r²SCAN predicts that AlIr2 [P2/m] has a net magnetic moment of 0.00 μB/atom.

r²SCAN gives Ni4Pd4ScSn8Zr7 [Imm2] a net magnetic moment of 0.00 μB/atom.